Calculated properties

* ScTaGa (P4/nmm): r2SCAN meta-GGA density of states at the Fermi level 0.34 per eV per atom
* Sn4Sb3 (R-3m, rhombohedral): r²SCAN+rVV10 density of states at the Fermi level 0.31 per eV per atom